DFT results

Formula, Space group, Case, Method, Remark, Result
pair of neutral Pd atoms in vacuum, -, "lowest-lying state found, measured from the free-atom dissociation limit", scalar-relativistic LDA, not checked against measurements, interaction energy (1.4 Å apart) 33.05 eV; interaction energy (1.5 Å apart) 19.78 eV; interaction energy (1.6 Å apart) 11.36 eV; interaction energy (1.8 Å apart) 2.769 eV; interaction energy (2 Å apart) -0.538 eV; interaction energy (2.2 Å apart) -1.455 eV
H3PO4-mediated Y–O bond scission in the Y2O3 model cluster Y(OH)2(H2O)-OY(OH)2(H2O) in water, -, "3 added explicit waters, c(etchant) = 1 mol/L, via initial addition of the new group to the metal", r2SCAN-D4/SMD//B3LYP-D4, "this method missed its lab check; includes the metal's uptake of water; the metal may hold too few waters; forms with a further bridge, which can be much lower, were left out", "Gibbs energy of the fourth intermediate relative to the separated reactants (with the bond whole and a new group other than water on the metal, 25 °C) -165.3 kJ/mol; Gibbs energy of the fifth transition state relative to the separated reactants (Y-O breaks, 25 °C) -119.2 kJ/mol; Gibbs energy of the product complex relative to the separated reactants (25 °C) -124.6 kJ/mol"
an isolated pair of neutral Y and I atoms, -, "lowest electronic state found, spin-unrestricted", scalar-relativistic ωB97M-V, unlike r2SCAN's, net number of unpaired spins (1.5 Å apart) 2; net number of unpaired spins (1.6 Å apart) 0.00
pristine (110) facet of Mo, -, "ordered monolayer of the amine C4H11N (R-NH2 → RNH2*, R = butyl), areal density 3.58 nm⁻², 1-molecule supercell", BEEF-vdW on rev-vdW-DF2 geometries, not checked against measurements, "reaction energy per molecule (from the uncoated surface and the gas, negative if favourable) -0.99 eV; work function of the uncoated surface 4.79 eV"
elementary step SiBrCl2* → SiBrCl* + Cl* on Si-terminated MoSi2(10-11) (hexagonal phase), -, -, harmonic transition-state theory on optB88-vdW//rev-vdW-DF2, the same calculation in rev-vdW-DF2 missed its lab check on barriers; the surface itself rearranges, "log10 of the forward rate constant in s⁻¹ (200 °C) 9.3; log10 of the forward rate constant in s⁻¹ (300 °C) 9.9; log10 of the forward rate constant in s⁻¹ (400 °C) 10.4; log10 of the backward rate constant in s⁻¹ (300 °C, per site at unit coverages) 2.9"
gaseous (CH2SiH3)2, -, "name: 1,4-disilabutane", binary-encounter-Bethe (BEB) theory on Hartree-Fock orbitals with an ωB97M-V threshold, not checked against measurements, total electron-impact ionization cross section at 12 eV 0.273 Å²; total electron-impact ionization cross section at 15 eV 1.70 Å²; total electron-impact ionization cross section at 20 eV 5.06 Å²; total electron-impact ionization cross section at 30 eV 9.84 Å²; total electron-impact ionization cross section at 50 eV 13.2 Å²; total electron-impact ionization cross section at 70 eV 13.6 Å²
complex of Ir(SiH3)(CO)3 with CH3CHCH2 resulting from gas-phase silyl group transfer between Ir(CH2CHCH2)(CO)3 and SiH4, -, multiplicity: singlet, r2SCAN-D4//ωB97X-D3(BJ), not checked against measurements, enthalpy at 298 K relative to the separated reactants -101.7 kJ/mol
reduced-density amorphous InGaZnO4 (ρ = 5.24 g cm⁻³), -, "O atom (bonded to 2 In and 2 Zn; 3.38 Å from the defect) at an O vacancy (charge 0; the missing O was bonded to 2 In and 1 Zn; nearest metals In at 1.8 Å, Zn at 2.1 Å, In at 2.5 Å, Ga at 3.1 Å and Ga at 3.6 Å)", LAK on r2SCAN geometries, "such values missed their lab check; a learned potential made the glass; the sign means little, as η is near 1", quadrupole coupling C_Q of ¹⁷O 2.03 MHz
"Be–Mg pair (neutral atoms, isolated)", -, "collision: head-on, energy: CM frame, electronic state: lowest found", scalar-relativistic CCSD(T), "not checked against measurements; less sure, as one determinant describes the pair poorly", distance of closest approach (at 10 eV) 1.299 Å; distance of closest approach (at 30 eV) 0.887 Å
the gas-phase ligand exchange TaCl5 + SiH2I2 → TaCl4I + SiH2ClI, -, -, ωB97X-D3(BJ), -, Ta-Cl distance (reacting bond in the first reactant) 2.27 Å; Ta-Cl Mayer bond order (reacting bond in the first reactant) 1.22; Hirshfeld charge on the Ta in the first reactant 0.61 e; Si-I distance (reacting bond in the second reactant) 2.41 Å; Si-I Mayer bond order (reacting bond in the second reactant) 1.18; Hirshfeld charge on the Si in the second reactant 0.24 e
dissociative electron attachment to gas-phase GaFCl2 yielding GaCl2⁻ + F, -, -, CCSD(T)//ωB97X-D3(BJ), not checked against measurements, thermochemical threshold energy at 0 K 2.19 eV
"O-precovered Ru(0001) (0.25 ML, hcp sites, 2×2)", -, "surface Ru atom (bonded to O and 9 Ru, and to Se of the adsorbate; 1.1 Å below the adsorbate-free surface's top heavy atom; one of 2 alike) beside reacted H2Se (split into HSe (on Ru) and H (on Ru)), adsorbed at a surface density of 0.99 × 10¹⁴ per cm²", PBEsol ΔSCF on r2SCAN+rVV10 geometries, "its lab check passed, but had no case like this; other products may be lower", "core-level Ru 3d5/2 binding energy (from the Fermi level, calibrated to one measured line) 280.02 eV; core-level Ru 3d5/2 binding-energy shift (relative to the substrate's own line) 0.03 eV"
organosilicate glass (SiCOH) with one methyl group to each Si (modelled as Si22C22O33H66), -, "one HF molecule, at one cell's lowest site, centred 2.32 Å from the nearest atom of the undisturbed glass, closest contacts H to O 1.62 Å and F to H 2.41 Å", r2SCAN+rVV10, not checked against measurements; the glass is a bond-switching model, "solution energy (from the free gas, negative if bound) -0.57 eV; zero-point correction to the solution energy 0.07 eV"
"bare Co(0001) versus methylated amorphous SiO2 (a model of SiOCH), with 2.8 Si-CH3 and 1.4 OH per nm²", -, "initial uptake of tricarbonyl(trimethylenemethane)ruthenium after the inhibitor bis(dimethylamino)dimethylsilane (100 Pa; a full layer wherever it stays), P_prec = 10 Pa", transition-state theory on r2SCAN+rVV10 (no better than guessing on published processes), "this method missed its lab check on sticking probabilities; first steps on ideal surfaces, not a film's selectivity; one patch of a glass that a learned potential made; the limits are for a further step that takes 1 s or no time; the slab may have a lower form; this approach missed its lab check on selectivity; uptake on Co(0001) may be too high; uptake on SiOCH may be too high", lower limit of log10 of the uptake rate on Co(0001) over that on SiOCH (150 °C) 20.5; upper limit of log10 of the uptake rate on Co(0001) over that on SiOCH (150 °C) 21.8
AlN, P6_3mc, "Al vacancy at the threading edge (a-type) dislocation, Burgers vector 1/3⟨11-20⟩, line along [0001], glide plane (1-100), core structure: 4 ring, one defect per 10.0 Å of line", HSE06 on r2SCAN geometries, not checked against measurements, "transition level above the bulk valence band (+1/0, in the bulk) 1.02 eV; transition level above the bulk valence band (0/-1, in the bulk) 2.05 eV; transition level above the bulk valence band (-1/-2, in the bulk) 2.35 eV; transition level above the bulk valence band (-2/-3, in the bulk) 2.93 eV"
alpha-Al2O3, R-3c, "Ir_{Al}, lowest-energy configuration for each charge state", DD-r2SCAN, the supercell may bias an open shell's anisotropy; not checked against measurements, "lowest principal value of the elastic dipole (positive if it expands the crystal) (charge +2, Fermi level at the valence band top) 5.8 eV; middle principal value of the elastic dipole (positive if it expands the crystal) (charge +2, Fermi level at the valence band top) 9.5 eV; highest principal value of the elastic dipole (positive if it expands the crystal) (charge +2, Fermi level at the valence band top) 24.0 eV"